| crystal | space group | theory | energy separation between the two highest valence bands [eV] |
|---|---|---|---|
| rhombohedral BaMgBiI | R3̄m, rhombohedral | r2SCAN+rVV10 | 0.00 |
| orthorhombic TlMoO₂(PO₄) | Fddd, orthorhombic | r2SCAN | 0.00 |